Compound; Space group; System; Functional; Remark; Result; experiment
CdO; #140; chlorine replacing oxygen (Cl_O), 1 in 16; HSE06; -; "calculated largest Eg near the Fermi energy 0.919 eV; calculated E_gap (HOMO-LUMO) 0.000 eV"; undoped CdO (phase not stated): optical gap 2.1 eV (table mostly from optical gaps)
TiNb2V; #216; -; r²SCAN; doubtful: the cells may be in different spin or electronic states, so their differences needn't come from the stated change; electronic density of states near the Fermi level (within about 0.2 eV) 1.845 states/eV per atom; -
Mg3WPt12; #123; neutral platinum vacancy defect (v_Pt) (site 2 of 5), 32-atom cell, from the pure elements; r²SCAN; -; defect formation energy 1.58 eV; -
Au8CuGe2; #12; -; r²SCAN; -; heat of formation 0.08 eV/atom; -
HfTi3P2; #107; (100) slab, 7.2 Å film; r2SCAN+SOC; doubtful: it includes the strain energy of another functional's geometry; surface energy per unit area 2.08 J m⁻²; -
laitakarite (Bi4Se3); -; chromium replacing bismuth (Cr_Bi) (6-fold site), 1 in 16; PBEsol+SOC; doubtful: the moment doesn't fit the electron count, so bands are partly filled on this k-mesh; "net spin magnetic moment per cell 3.396 Bohr magnetons; maximum site-projected spin moment 3.204 Bohr magnetons; maximum absolute m_orb over all atomic sites 0.004 Bohr magnetons"; -
CaSi2O5; #2; boron replacing silicon (B_Si) (site 2 of 5), 1 in 8; HSE06; -; "lattice parameter a 6.519 angstrom; lattice parameter b 7.115 angstrom; unit-cell parameter c 8.432 angstrom; average distance from the dopant site to its 6 nearest neighbors 1.891 angstrom; change in average atomic volume 6.103 %"; -
SrPS4; P-1; (110) surface, 10.8 Å film; r²SCAN; -; calculated min. direct gap 2.710 eV; -
SrZnSn2; P21/m; -; BEEF-vdW; doubtful: it includes the strain energy of another functional's geometry; heat of formation -0.38 eV/atom; -
Pd8Sn; #139; -; SevenNet-l3i5 (machine-learned potential); -; heat of formation -0.24 eV/atom; -
Zr2Co2Sn; #127; (100) slab, 10.6 Å film; HSEsol; -; calculated Eg 0.00 eV; -
PdNi2Al3; #123; (110) slab, 8.2 Å film; HISS; doubtful; electronic density of states near the Fermi level (within about 0.2 eV) 0.300 states/eV per atom; -